Calculated properties

## freestanding (100)-oriented Hf0.5Zr0.5O2 thin film 6 cation layers thick, cut from the ferroelectric orthorhombic Pca2_1 phase, polar axis c, Hf and Zr in alternating planes, 1×2 cell, bare, doped with 2 In for Hf and 1 O vacancy per 51 Å² cell, dopants in the second cation layer at the face with the lower vacuum level before doping
r²SCAN+rVV10 results
remark: not checked against measurements
solution energy per indium atom from bixbyite In2O3, releasing monoclinic HfO2: 0.705 eV per In
change in vacuum level difference upon doping (initially higher-E_vac face minus initially lower-E_vac face): -0.19 eV